Computed values

Compound; System; Functional; Remark; IAO partial charge on F in the ground state [e]
Si2N2O on Si(001); "added F atom (bonded to 1 Si at 1.57 Å; 3.0 Å into the amorphous Si2N2O from the interface) at a Si dangling bond (backed by two N and one O) with added F (charge 0; 3.2 Å into the amorphous Si2N2O from the interface) in a stack"; hybrid DFT (HSE06); one small model of the interface; -0.53